CdZnSeTe (R3m) by GGA-PBEsol → density 5.679 g/cm³, mean distance to the nearest neighbour 2.588 Å, lattice constant a 4.274 Å, mean distance from the Cd site to its 4 nearest neighbours 2.713 Å
Rh2CoSi (I4/mmm) by GGA-PBEsol → density 9.882 g/cm³, mean distance to the nearest neighbour 2.542 Å, lattice constant a 3.846 Å, lattice constant c 6.652 Å, mean distance from the Si site to its 12 nearest neighbours 2.602 Å
LiSc2CSn (P4/mmm) by r²SCAN → density 4.317 g/cm³, mean distance to the nearest neighbour 2.385 Å, lattice constant a 4.514 Å, lattice constant c 4.295 Å, mean distance from the Li site to its 2 nearest neighbours 2.148 Å
GeNiSi (#62) by r²SCAN → density 6.276 g/cm³, mean distance to the nearest neighbour 2.332 Å, lattice constant a 6.215 Å, lattice constant b 4.350 Å, lattice constant c 6.241 Å, mean distance from the Ni site to its 10 nearest neighbours 2.703 Å
CoCuAgAl3 (I4/mmm) by r²SCAN → density 6.434 g/cm³, mean distance to the nearest neighbour 2.529 Å, lattice constant a 4.107 Å, lattice constant c 19.05 Å, mean distance from the Cu site to its 8 nearest neighbours 2.499 Å
NbW3Se8 (#187) by r2SCAN+D3(BJ) → density 8.458 g/cm³, mean distance to the nearest neighbour 2.546 Å, lattice constant a 3.337 Å, lattice constant c 25.97 Å, mean distance from the Nb site to its 6 nearest neighbours 2.571 Å
Sr2CN2Cl2 (#164) by HSE → density 2.766 g/cm³, mean distance to the nearest neighbour 2.116 Å, lattice constant a 4.186 Å, mean distance from the Cl site to its 10 nearest neighbours 3.620 Å
NiPtRu4 (#8), Cm ordered phase, 38% dissimilar pairs by r²SCAN → density 13.62 g/cm³, mean distance to the nearest neighbour 2.590 Å, lattice constant a 10.81 Å, lattice constant b 8.522 Å, lattice constant c 7.095 Å, β of the conventional cell 100.9 °
ordered Sn0.5Ge1.5C3 (#119) by r²SCAN → density 5.907 g/cm³, mean distance to the nearest neighbour 1.911 Å, lattice constant a 3.167 Å, lattice constant c 22.92 Å, mean distance from the C site to its 4 nearest neighbours 1.933 Å
CoYGe (#194) by GGA-PBEsol → density 7.008 g/cm³, mean distance to the nearest neighbour 2.579 Å, lattice constant a 4.129 Å, lattice constant c 7.078 Å, mean distance from the Y site to its 14 nearest neighbours 3.050 Å
C18H12N2Se2 (P-1) by rVV10 → density 1.908 g/cm³, mean distance to the nearest neighbour 1.200 Å, lattice constant b 7.939 Å, lattice constant c 12.82 Å, mean distance from the Se site to its first shell of neighbours 1.851 Å
Cd5BeSe6 (#156) by HSE → density 5.335 g/cm³, mean distance to the nearest neighbour 2.554 Å, lattice constant a 4.228 Å, lattice constant c 21.01 Å, mean distance from the Se site to its first shell of neighbours 2.601 Å